First-principles data

Formula; Space group; Case; Theory; Remark; Result
cubic nickel; Fm-3m; substrate-free layer, 1.4 nm thick, parallel to the (111) plane, 7-atomic-layer-thick film; PBEsol; not checked against measurements; "excess energy over the bulk crystal (0 K) 0.212 eV/atom; excess energy per nominal surface area (0 K) 2.30 J/m²"
PtAl2; Fm-3m; free-standing 0.56 nm diameter [110] nanowire, 6 atoms per repeat, as Al4Pt2; r²SCAN; "not checked against measurements; partly reconstructed from the ideal cut"; "excess energy over the bulk crystal (0 K) 1.371 eV/atom; excess energy per nominal surface area (0 K) 1.80 J/m²"
hexagonal tantalum disilicide; P6222; substrate-free layer, 1.75 nm thick, parallel to the (0001) plane, 8-atomic-layer-thick film; PBEsol on rescaled r²SCAN geometries; not checked against measurements; "excess energy over the bulk crystal (0 K) 0.267 eV/atom; excess energy per nominal surface area (0 K) 2.61 J/m²"
orthorhombic zirconium disilicide; Cmcm; freestanding nanowire (growth direction [001], diameter 0.42 nm), ZrSi2 per period, 3 atoms in total; r²SCAN; "not checked against measurements; magnetic here, unlike the bulk, perhaps spuriously"; "excess energy over the bulk crystal (0 K) 2.190 eV/atom; excess energy per nominal surface area (0 K) 2.19 J/m²"
hexagonal cobalt; P63/mmc; freestanding nanowire (growth direction [0001], diameter 1.34 nm), 54 atoms per unit cell; r²SCAN on rescaled PBEsol geometries; not checked against measurements; "excess energy over the bulk crystal (0 K) 0.495 eV/atom; excess energy per nominal surface area (0 K) 2.52 J/m²"
cubic cobalt monosilicide; P213; substrate-free layer, 3.07 nm thick, parallel to the (100) plane, 56 atomic layers thick, both Co/Si surface layers 1.32 Å above the subsurface Co/Si layer as cut; PBEsol on rescaled r²SCAN geometries; not checked against measurements; "excess energy over the bulk crystal (0 K) 0.129 eV/atom; excess energy per nominal surface area (0 K) 3.00 J/m²"
tetragonal Os2Al3; I4/mmm; substrate-free layer, 1.88 nm thick, parallel to the (101) plane, 31 atomic planes thick, aluminum outermost on each side, initially 0.59 Å from the aluminum plane beneath; r²SCAN; "not checked against measurements; magnetic here, unlike the bulk, perhaps spuriously"; "excess energy over the bulk crystal (0 K, surplus atoms referred to Al metal) 0.166 eV/atom; excess energy per nominal surface area (0 K, surplus atoms referred to Al metal) 1.83 J/m²"
tetragonal titanium aluminide; P4/mmm; substrate-free layer, 1.27 nm thick, parallel to the (110) plane, 9 atomic monolayers, Al termination top and bottom, 4-atom cell indexing; PBEsol on rescaled r²SCAN geometries; not checked against measurements; "excess energy over the bulk crystal (0 K, surplus atoms referred to Al metal) 0.220 eV/atom; excess energy per nominal surface area (0 K, surplus atoms referred to Al metal) 1.41 J/m²"
TaN; Fm-3m; free-standing 0.99 nm diameter [100] nanowire, 32 atoms per repeat, as Ta16N16; PBEsol on rescaled r²SCAN geometries; not checked against measurements; "excess energy over the bulk crystal (0 K) 0.438 eV/atom; excess energy per nominal surface area (0 K) 1.65 J/m²"
trigonal ditantalum nitride; P-3m1; substrate-free layer, 1.47 nm thick, parallel to the (0001) plane, 9 atomic layers thick, Ta surface and N subsurface layers on each side, 1.26 Å apart before relaxation; r²SCAN; not checked against measurements; "excess energy over the bulk crystal (0 K) 0.351 eV/atom; excess energy per nominal surface area (0 K) 3.09 J/m²"
cubic ScAl; Pm-3m; substrate-free layer, 0.24 nm thick, parallel to the (110) plane, number of atomic layers N = 1; r²SCAN; "not checked against measurements; the relaxation wasn't fully converged; magnetic here, unlike the bulk, perhaps spuriously"; "excess energy over the bulk crystal (0 K) 1.398 eV/atom; excess energy per nominal surface area (0 K) 1.39 J/m²"
cubic OsAl; Pm-3m; substrate-free layer, 1.91 nm thick, parallel to the (110) plane, 9-atomic-layer-thick film; PBEsol on rescaled r²SCAN geometries; not checked against measurements; "excess energy over the bulk crystal (0 K) 0.238 eV/atom; excess energy per nominal surface area (0 K) 2.70 J/m²"
orthorhombic hafnium disilicide; Cmcm; freestanding nanowire (growth direction [001], diameter 1.3 nm), Hf10Si20 per period, 30 atoms in total; r²SCAN; not checked against measurements; "excess energy over the bulk crystal (0 K) 0.578 eV/atom; excess energy per nominal surface area (0 K) 1.87 J/m²"
RhSi; P213; free-standing 1.69 nm diameter [100] nanowire, 82 atoms per repeat, as Rh41Si41; r²SCAN; "not checked against measurements; partly reconstructed from the ideal cut"; "excess energy over the bulk crystal (0 K) 0.337 eV/atom; excess energy per nominal surface area (0 K) 1.78 J/m²"
cubic titanium nitride; Fm-3m; freestanding nanowire (growth direction [100], diameter 1.6 nm), Ti45N45 per period, 90 atoms in total; r²SCAN; not checked against measurements; "excess energy over the bulk crystal (0 K) 0.291 eV/atom; excess energy per nominal surface area (0 K) 1.97 J/m²"
hexagonal niobium disilicide; P6222; substrate-free layer, 1.76 nm thick, parallel to the (0001) plane, 8-atomic-layer-thick film; r²SCAN; not checked against measurements; "excess energy over the bulk crystal (0 K) 0.247 eV/atom; excess energy per nominal surface area (0 K) 2.38 J/m²"
cubic hafnium nitride; Fm-3m; substrate-free layer, 1.8 nm thick, parallel to the (100) plane, 8-atomic-layer-thick film; r²SCAN; not checked against measurements; "excess energy over the bulk crystal (0 K) 0.130 eV/atom; excess energy per nominal surface area (0 K) 1.65 J/m²"
orthorhombic titanium monosilicide; Pnma; substrate-free layer, 1.45 nm thick, parallel to the (010) plane, 8-atomic-layer-thick film; PBEsol on rescaled r²SCAN geometries; not checked against measurements; "excess energy over the bulk crystal (0 K) 0.274 eV/atom; excess energy per nominal surface area (0 K) 2.19 J/m²"
hexagonal Al3Ir; P63/mmc; freestanding nanowire (growth direction [0001], diameter 0.98 nm), Al28Ir10 per period, 38 atoms in total; PBEsol on rescaled r²SCAN geometries; "not checked against measurements; partly reconstructed from the ideal cut; run without spin, though it may be magnetic"; "excess energy over the bulk crystal (0 K, surplus atoms referred to Ir metal) 0.638 eV/atom; excess energy per nominal surface area (0 K, surplus atoms referred to Ir metal) 1.63 J/m²"
Al3Hf; I4/mmm; free-standing 1.88 nm thick (101) film, D022 structure, 21 atomic layers, both faces Al-terminated and cut 0.90 Å above the next Al layer; RPBE on rescaled r²SCAN geometries; "not checked against measurements; partly reconstructed from the ideal cut"; "excess energy over the bulk crystal (0 K, surplus atoms referred to Al metal) 0.151 eV/atom; excess energy per nominal surface area (0 K, surplus atoms referred to Al metal) 1.31 J/m²"
cubic iridium; Fm-3m; substrate-free layer, 5.12 nm thick, parallel to the (111) plane, 23-atomic-layer-thick film; PBEsol on rescaled r²SCAN geometries; not checked against measurements; "excess energy over the bulk crystal (0 K) 0.092 eV/atom; excess energy per nominal surface area (0 K) 2.68 J/m²"
TaC; Fm-3m; free-standing 0.22 nm thick (100) film, 1 atomic layer; PBEsol on rescaled r²SCAN geometries; not checked against measurements; "excess energy over the bulk crystal (0 K) 1.701 eV/atom; excess energy per nominal surface area (0 K) 2.76 J/m²"